{"formula": "L21 MnRh₂Al", "xc": "DFT-HSE06", "calculated band gap [eV]": 0.00}
{"formula": "PtPdAgGa intermetallic", "sg": "P4mm", "case": "neutral Ag on the Pt site (Ag(Pt)), simulation box of 32 atoms", "xc": "DFT-HSE06", "density of states within about 0.4 eV of the Fermi level [states/eV per atom]": 0.215}
{"formula": "Ti₃NbCo₂ intermetallic", "sg": "P4/mmm", "xc": "DFT-PBEsol", "volume [Å³ per atom]": 14.1}
{"formula": "Fe₅CoNi₄ intermetallic", "sg": "P4/m", "xc": "DFT-PBEsol", "transverse speed of sound in a polycrystal [km/s]": 3.276, "elastic Debye temperature [K]": 493.0}